Calculated properties

At the DFT-HSE06 level, a B-for-Te substitution in Zr5Te4 (space group I4/m) (on 1 of 12 sublattice sites) shows a ΔE_sub of 2.9 eV. At the r²SCAN+rVV10 level, a Pb-for-Nb substitution in rhombohedral potassium niobium oxide (space group R3m) (on 1 of 7 sublattice sites) shows a ΔE_sub of 9.1 eV.